Calculated properties

ordered Zn0.25Cd0.75Te (P1, no. 1) by DFT-PBEsol => formation energy referenced to the I4/m phases of ZnTe and CdTe 5.801 meV/atom